DFT results

- NbSc3P2 (Pmc2_1): r2SCAN maximum local moment m_max 0.11 μ_B, magnetic polarization J 0.01 T, magnitude of the spin polarization at the Fermi level 11 %
- hcp Gd (P6_3/mmc): r2SCAN maximum local moment m_max 7.59 μ_B, magnetic polarization J 2.73 T, FM stabilisation energy against the most favourable competing order 6 meV per magnetic atom [expt.: ordered moment 6.44 μB (single crystal, for Gd, local 4f moment by spin density integration, below saturation at unstated measurement temperature, excludes conduction electron polarization, polarized neutron diffraction), saturation magnetisation 2.589 T (0 K)]